[HSE06] ZnO (zinc oxide), defect pair of Cu incorporated on the Zn sublattice and Na incorporated on the Zn sublattice (Cu_Zn–Na_Zn), charge 0, spin 1, about Cs symmetry, nucleus: Zn with 4 O at 1.96 to 1.97 Å, 3.25 Å from the atom with the most spin, mean of 2 alike (remark: the isotropic part lacks core polarization): isotropic ⁶⁷Zn hyperfine coupling a = -3.84 MHz, axial ⁶⁷Zn hyperfine coupling b (A∥ = a + 2b) = 0.47 MHz